{"compound": "amorphous Si3N4 with 4.3 F and 4.3 NH per nm²", "system": "etch step (*N)2SiF2 + HF(g) → (*N)SiF3 + *NH (HF breaking the Si-N back bond; once the site has reacted with 1 HF), at the Si that starts bonded to F at 1.58, F at 1.58, N at 1.72 and N at 1.74 Å, whose 1.72 Å bond breaks, 1.16 nm² cell", "method": "RPBE//r2SCAN+rVV10", "remark": "r2SCAN+rVV10 missed its lab check on barriers; its edge-sharing tetrahedra may be unusually reactive; one patch of a glass that a learned potential made; one site of one small amorphous model; the surface is metastable, as it has a lower form", "forward barrier from the adsorbed state [eV]": 1.18, "TS energy relative to isolated reactants [eV]": 1.03, "energy barrier for the reverse reaction [eV]": 1.72}
{"compound": "a-InGaO (In:Ga = 1:5)", "system": "Ga atom (bonded to 5 O at 1.86 to 2.09 Å), defect-free, quenched sample 1", "method": "r2SCAN", "remark": "such values missed their lab check; a learned potential made the glass", "⁷¹Ga C_Q [MHz]": 19.4, "electric field gradient asymmetry parameter": 0.21}
{"compound": "amorphous Al2O3 with 7.2×10¹⁴ OH/cm²", "system": "trimethylgallium adsorbed on a full inhibitor layer of (dimethylamino)trimethylsilane (bound by SiMe3(NMe2) + H* → SiC3H9* + C2H7N; 2.7 per nm²), less one molecule per cell,, 1.11 nm² cell", "method": "transition-state theory on rev-vdW-DF2//r2SCAN+rVV10", "remark": "not checked against measurements; one patch of a glass that a learned potential made; the slab has a lower form; with estimated vibrations", "Arrhenius parameter Ea of molecular desorption at 250 °C [eV]": 1.03, "lg(k_des/s⁻¹), molecular desorption, T = 150 °C": 7.4, "lg(k_des/s⁻¹), molecular desorption, T = 250 °C": 9.8, "lg(k_des/s⁻¹), molecular desorption, T = 350 °C": 11.4}
{"compound": "MoHCp(CO)3 adsorbed on Mo(110)", "method": "optB88-vdW//rev-vdW-DF2", "remark": "the same calculation in rev-vdW-DF2 missed its lab check on binding energies; some starts fell apart, so it may be short-lived", "Gibbs free energy change on adsorption (harmonic) at 200 °C and 10 Pa [eV]": -3.67, "Gibbs free energy change on adsorption (harmonic) at 300 °C and 10 Pa [eV]": -3.33, "Gibbs free energy change on adsorption (harmonic) at 400 °C and 10 Pa [eV]": -2.99}
{"compound": "SiHCl3 on the Si/Ti-terminated (0001) surface of Ti5Si3", "method": "detailed balance with unit sticking on RPBE//rev-vdW-DF2", "remark": "the same calculation in rev-vdW-DF2 missed its lab check on binding energies; its magnetic state may differ from rev-vdW-DF2's; the program warned about an electronic state", "base-10 logarithm of the desorption rate constant in s⁻¹ at 200 °C": 2.5, "base-10 logarithm of the desorption rate constant in s⁻¹ at 300 °C": 4.9, "base-10 logarithm of the desorption rate constant in s⁻¹ at 400 °C": 6.6}
{"compound": "IrO(CH2CHCHCH2) on Ir(211)", "method": "RPBE//rev-vdW-DF2", "remark": "the same calculation in rev-vdW-DF2 missed its lab check", "formation energy referenced to solid Ir and gas-phase CH4, H2O and H2 [eV]": 4.14}
{"compound": "4H-silicon carbide", "system": "nitrogen interstitial defect (N(i)), net spin 1 μB at charge 0 and 0 μB at charge -1, in a metastable form at charge -1", "method": "r2SCAN", "remark": "such energies were too low in their lab check", "vertical absorption energy for exciting an electron from the defect at charge -1 to the conduction band [eV]": 1.60, "vertical photoluminescence energy for hole capture at charge -1 [eV]": 1.01}
{"compound": "In-Ga-Zn oxide (amorphous, 4:2:3 metal atomic ratio)", "system": "O atom (of a hydroxyl; neighbours In at 2.24 Å (which has 5 O), In at 2.26 Å (6 O), In at 2.32 Å (6 O); H at 0.984 Å; 0.98 Å from the defect) at interstitial H (charge -1; as a hydroxyl; nearest metals In at 2.3 Å, Zn at 2.5 Å, In at 2.6 Å, Zn at 2.8 Å and In at 2.9 Å)", "method": "LAK on r2SCAN geometries", "remark": "such values missed their lab check; a learned potential made the glass; metals trap two of the electrons, and in HSE06 such forms are almost never as stable as charge +1; includes a lasting rearrangement of the glass", "¹⁷O QCC (C_Q) [MHz]": -5.54, "electric field gradient asymmetry parameter": 0.26}